{"compound": "Zr2(CN2)N2", "space_group": "P-3m1", "system": "(10-11) surface", "method": "RPBE", "RPBE Ead(NH3) [eV]": -0.62}
{"compound": "PbRh3O6", "space_group": "Cmcm", "system": "(001) surface", "method": "RPBE", "RPBE Ead(NH3) [eV]": -0.48}